Computed values

## clean Si(001)-2×1 with rebonded SB steps, reaction Si3H8(g) → SiH(SiH3)2* + H* (dissociative adsorption) at the two atoms of the upper terrace's last dimer (bare Si and bare Si), 4.73 nm² cell
transition-state theory on HSE06-D3(BJ)//r2SCAN+rVV10 results
remark: r2SCAN+rVV10 missed its lab check on barriers; the steps were kept buckled, though a level form with spins is lower in some methods
log10(rate/s⁻¹) per free site from the gas at 1 Torr, 400 °C: 4.5
log10(rate/s⁻¹) per free site from the gas at 1 Torr, 600 °C: 3.7
log10(rate/s⁻¹) per free site from the gas at 1 Torr, 800 °C: 3.2
log10(rate/s⁻¹) per free site from the gas at 1 Torr, 1000 °C: 2.9
log10(k/s⁻¹) from the adsorbed state at 400 °C: 8.4
log10(k/s⁻¹) from the adsorbed state at 600 °C: 9.4